Computed values

Crystal	System	Functional	Ru–N(ligand ring) bond length (mean) [angstrom]	Mean ruthenium–oxygen distance for inner-sphere water ligands [angstrom]	Number of solute–outer water hydrogen bonds with the solute as donor	Number of solute–outer water hydrogen bonds with the solute as acceptor
[Ru(CH₂N₅)₂(H₂O)₄] dissolved in water	octahedral, singlet, ligand bound by 2 ring N; ligand, in any protonation state: 5-aminotetrazolate	B3LYP-D4/C-PCM with 12 explicit outer waters	2.026	2.168	5	7